Simulation summary

a-Ta56Ni26Nb18
functional: r²SCAN
remark: a learned potential made the glass
density: 13.49 g cm⁻³
average atomic coordination: 12.5
average bond length: 2.867 angstrom
E_form: 0.0305 eV/atom

non-crystalline H46C27Si17O10 (mass density 2.289 g cm⁻³)
functional: r2SCAN with HSE06's shift
remark: a learned potential made the glass; this method failed a lab check: refractive index
n at 633 nm: 1.989